RhZn (space group Pm-3m) by r2SCAN+rVV10//rev-vdW-DF2 (remark: not checked against measurements) => E_f -0.43 eV per atom
zinc blende GeSi, Cr substituting for Si, ordered model, neutral, 2 unpaired electrons, 1e20 defects/cm³ by PBEsol (partly with r2SCAN force constants) + T-matrix and Boltzmann transport (remark: the same calculation in r2SCAN missed its lab check; leaves out scattering by the defect's spin or reorientation; from a small supercell, whose images affect the defect strongly; the real, disordered material conducts heat much less well) => phonon thermal conductivity at 300 K with the defect's mass mismatch but unchanged force constants 96.9 W/(m K), lattice thermal conductivity at 300 K with defect scattering from force-constant changes only 47.1 W/(m K)
Sb-doped 3C-SiC (F-43m) with 3.12% of the Si sites substituted (1.5×10²¹ cm⁻³), periodic array of neutral dopants, at the undoped r2SCAN lattice, no spin-orbit coupling by TASK on r2SCAN geometries (remark: the same calculation in HSE06 missed its lab check) => calculated shift in bandgap energy from the undoped to the doped crystal (host-like band edges) -0.050 eV
gas-phase AlCl3···AlH(CH3)2 adduct formed prior to ligand exchange to AlHCl2 and Al(CH3)2Cl, singlet by ωB97X-D3(BJ) => ΔS with respect to the free reactants at 298 K and 1 bar -178.5 J/(mol K), length of the additional Al–Al bond between the two reactants 2.76 angstrom, Al–Al Mayer bond order (additional bond between the reactants) 0.15, length of the extra aluminum-carbon bond connecting the two reaction partners 2.05 angstrom, Mayer bond index of the additional Al–C bond joining the two reactants 0.72, Hirshfeld fragment charge (first reactant) -0.09 e
amorphous InGaZnO4 of low density (5.24 g/cm³), O atom (bonded to 3 Ga; 3.04 Å from the defect) at an O vacancy holding one H (charge -1; as H on metal; the missing O was bonded to 2 In and 1 Ga; nearest metals In at 1.6 Å, In at 2.0 Å, In at 2.9 Å, In at 3.5 Å and Ga at 3.5 Å) by HSE06 on r2SCAN geometries (remark: such values missed their lab check; a learned potential made the glass; metals trap two of the electrons, and in HSE06 such forms are almost never as stable as charge +1) => ¹⁷O QCC (C_Q) 5.89 MHz
adsorbed Cu monomer on the half-monolayer (2×1) phase of O on W(110) (O in threefold hollow sites) by r2SCAN+rVV10 => nearest W neighbor distance in the transition-state geometry of the most favorable hop 2.46 angstrom, h_TS of the easiest hop (zero at the clean surface's outermost atom) 0.98 angstrom, Bader charge at the saddle point of the lowest-barrier hop 0.03 e, unsigned Hirshfeld spin moment of the adatom in the transition state for the easiest hop 0.00 μB
Ta(NMe2)5 adsorbed on bare α-quartz SiO2(0001), closed by siloxane bridges, coverage 0.70 per nm², intact by r2SCAN+rVV10 (remark: not checked against measurements) => ΔE_ads (negative means binding) -0.66 eV
LaPd2Si2 (lanthanum palladium silicide) (space group I4/mmm, tetragonal) by r2SCAN + spin-orbit coupling + Boltzmann transport (remark: the same calculation in r2SCAN missed its lab check) => a-axis phonon-limited resistivity at 673 K 60.6 μΩ-cm, ρ_ph along the c axis at 673 K 26.5 μΩ-cm, directionally averaged electron-phonon resistivity at 673 K 42.4 μΩ-cm
gas-phase H + IrCl3 abstraction product complex before dissociation into IrCl2 and HCl, quartet by r2SCAN-D4//ωB97X-D3(BJ) (remark: not checked against measurements; strong spin-orbit coupling is left out) => ΔH(298 K) relative to separated reactants -181.7 kJ/mol
splitting of CCHCHCCHC* into CCHCHC* and CHC* on the C54-TiSi2(111) surface with silicon as the outermost layer by rev-vdW-DF2 (remark: not checked against measurements; the surface itself rearranges) => reaction energy at infinite separation of the adsorbed species 0.71 eV
aluminum–argon neutral-atom pair in isolation, lowest electronic state found, relative to the separate atoms by scalar-relativistic PBE0 (remark: not checked against measurements) => E_int at R = 1.5 Å 10.98 eV, E_int at R = 1.6 Å 7.562 eV, E_int at R = 1.8 Å 3.735 eV, E_int at R = 2 Å 1.941 eV, E_int at R = 2.2 Å 1.039 eV, E_int at R = 2.4 Å 0.557 eV
the reaction SiCl4* → SiCl3* + Cl* on Rh(111) by harmonic transition-state theory on rev-vdW-DF2 (remark: this method missed its lab check on barriers; the saddle is mainly another motion than the bond's breaking) => log10 of the rate constant of the forward reaction in s⁻¹ at 200 °C 9.2, log10 of the rate constant of the forward reaction in s⁻¹ at 300 °C 9.7, log10 of the rate constant of the forward reaction in s⁻¹ at 400 °C 10.1, log10 of the reverse rate constant in s⁻¹ at 300 °C, per site at unit coverages -6.0, log10 of the reaction probability per gas-surface collision at 300 °C -1.4
H_i in a-Ga-Zn-O (Ga:Zn = 2:1), 168-atom sample no. 2 by DD-PBE0 + transition-state theory with r2SCAN prefactors (remark: a learned potential made the glass; the activation energy is too high, to judge by measurements) => lg(D / cm² s⁻¹) at 100 °C, Fermi level at E_C, with trapping at charge -1 -31.2, lg(D / cm² s⁻¹) at 200 °C, Fermi level at E_C, with trapping at charge -1 -24.8, lg(D / cm² s⁻¹) at 300 °C, Fermi level at E_C, with trapping at charge -1 -20.6, lg(D / cm² s⁻¹) at 400 °C, Fermi level at E_C, with trapping at charge -1 -17.7
amorphous In-Ga oxide (In:Ga = 1:5), Ga atom (neighbours O at 1.83, 1.84, 1.88 and 1.91 Å; nearest metal Ga at 2.83 Å; 2.77 Å from the defect) at interstitial H (charge +1; as a hydroxyl; nearest metals Ga at 2.4 Å, Ga at 2.5 Å, In at 2.5 Å, Ga at 2.8 Å and Ga at 2.9 Å) by LAK on r2SCAN geometries (remark: such values missed their lab check; a learned potential made the glass; the sign means little, as η is near 1) => ⁷¹Ga quadrupolar coupling constant C_Q 21.4 MHz, η (EFG) 0.91
an isolated pair of neutral Cu and Pd atoms, lowest electronic state found, positive if the Pd end is positive by scalar-relativistic r2SCAN => dipole moment at a separation of 1.3 Å 0.94 D, dipole moment at a separation of 1.4 Å 1.00 D, dipole moment at a separation of 1.5 Å 0.92 D, dipole moment at a separation of 1.6 Å 0.81 D, dipole moment at a separation of 1.8 Å 0.60 D, dipole moment at a separation of 2 Å 0.48 D
Ir (space group Fm-3m, cubic), (11 -1 1) surface plane, unreconstructed, vicinal to (100) by RPBE on rescaled PBEsol geometries (remark: not checked against measurements) => work function φ 5.30 eV
CHNC(CH3)NC* + O* → CNC(CH3)NC* + OH* step on the (0001) surface of Ru by r2SCAN+rVV10//rev-vdW-DF2 (remark: not checked against measurements) => reaction energy at infinite separation of the adsorbed species 0.48 eV
bcc Mo bicrystal with interstitial C at its Σ3 (111)[1-10] symmetric tilt boundary, one C atom per 0.17 nm² of boundary, pulled along its normal at 0 K with the lateral lattice held, 30-site bicrystal 4.5 Å across at its narrowest with boundaries 14 Å apart by r²SCAN (remark: not checked against measurements; a rearranged structure's, as it gave way in part first, so it may depend much on the loading steps; usually a few % past an instability) => ideal strength in tension, taken as the highest normal stress 38.6 GPa
fluorinated wurtzite ZnO (10-10) surface with an F coverage of 11.9 nm⁻², reaction Zn(THF)* + 2 F* → Zn vacancy + ZnF2(THF)(g) at a top Zn atom (originally bonded to 4 F and 1 O), 1.34 nm² cell by ωB97M-V//r2SCAN+rVV10 (remark: not checked against measurements; the surface is metastable, as it has a lower form) => energy required for desorption of the etch product 2.90 eV
Si substituting for Al at the Σ7 (321)[-111] symmetric tilt grain boundary in CsCl-type NiAl, 1.09 solute atoms per nm² by GGA-PBEsol (remark: not checked against measurements) => segregation energy relative to the equivalent site in bulk NiAl (negative if bound), most stable site -0.49 eV
one Pt atom on free-standing graphene with a hexavacancy (one ring removed) by r2SCAN+rVV10 (remark: this method missed its lab check) => E_ads at the most favorable site, referenced to the isolated atom, positive for binding 8.36 eV, formation energy at the most stable site, referenced to bulk Pt -2.25 eV, most favourable site energy, adatom on the perfect sheet taken as zero -6.61 eV
Ge (space group Fd-3m, cubic), Bi_Ge at the (111) extrinsic stacking fault, charge +1, relative to its site in the bulk by r2SCAN (VASP) (remark: not checked against measurements) => site energy at 1.2 Å from the fault center (cubic stacking) -0.013 eV, site energy at 2.0 Å from the fault center (hexagonal stacking) -0.073 eV, site energy at 4.5 Å from the fault center (hexagonal stacking) -0.068 eV, site energy at 5.3 Å from the fault center (cubic stacking) -0.019 eV, site energy at 8.6 Å from the fault center (cubic stacking) 0.000 eV
the gas-phase reaction GaF3(py) → GaF3 + pyridine, py: pyridine by a collision-limit estimate on PBE0-D3(BJ) (remark: not checked against measurements) => log10(k∞,max/s⁻¹) at 200 °C -0.5, log10(k∞,max/s⁻¹) at 300 °C 2.7, log10(k∞,max/s⁻¹) at 400 °C 4.9
Lu3Ir intermetallic (space group Pnma, orthorhombic), r2SCAN structure, axes c < a < b by r²SCAN => specific Sharvin conductance, (111) plane 0.275 ×10¹⁵ S/m²